Simulation summary

PBEsol ΔSCF on r2SCAN+rVV10 geometries run on OH-terminated m-HfO2(-111) (terminal OH: 2.3 nm⁻², bridging OH: 2.3 nm⁻²), surface O atom (bonded to Hf, and to Si of the adsorbate; 0.1 Å above the adsorbate-free surface's top heavy atom) beside reacted SiMeCl3 (split into CH3Cl2Si (on Hf and O) and Cl (on Hf)), adsorbate coverage of 0.76 per nm² (remark: its lab check passed, but had no case like this; other products may be lower) finished: core-level O 1s binding energy (from the vacuum level of the adsorbate-free surface, calibrated to one measured line) = 536.03 eV, core-level O 1s binding-energy shift (relative to the substrate's own line) = 0.69 eV
HSE06 ΔSCF on r2SCAN+rVV10 geometries run on α-quartz SiO2(10-10) with 7.6 vicinal silanols per nm², surface O atom (bonded to H and Si, and to Hf of the adsorbate; donating an H bond to O; level with the adsorbate-free surface's top heavy atom) beside intact adsorbed HfCl4, coverage 0.76 per nm² (remark: its lab check passed, but had no case like this) finished: core-level O 1s binding energy (from the vacuum level of the adsorbate-free surface, calibrated to one measured line) = 538.81 eV, core-level O 1s binding-energy shift (relative to the substrate's own line) = 0.72 eV